Calculated properties

Formula & System & Functional & Remark & Result \\
\hline
heavily oxygen-doped BAs (F-43m, 2.3×10²¹ dopant atoms/cm³ on 6.25% of the arsenic sites) & periodically arranged neutral dopants, cell fixed to the undoped r2SCAN one, site point group mm2, spin-orbit interaction omitted & HSE06 on r2SCAN geometries & not checked against measurements; the valence band edge is ill-defined & shift on doping of the fourth-lowest level into which the valence band edge splits (majority spin) 0.276 eV; spectral weight of the fourth-lowest level into which the valence band edge splits (majority spin) 21 %; shift on doping of the fifth-lowest level into which the valence band edge splits (majority spin) 1.472 eV; spectral weight of the fifth-lowest level into which the valence band edge splits (majority spin) 12 % \\
bare AlN(10-10) & ordered monolayer of the phosphonic acid C11H26NO3P (R-PO(OH)2 → RPO3H* + H*, R = 11-aminoundecyl, H* on a surface anion), 3.24 molecules per nm², 1 per cell & BEEF-vdW on rev-vdW-DF2 geometries & this kind of calculation missed its lab check; such changes were mostly too negative; protons moved, so the layer isn't quite the equation's product & ΔWF upon coating (vacuum-level offset, band bending not included) 0.22 eV \\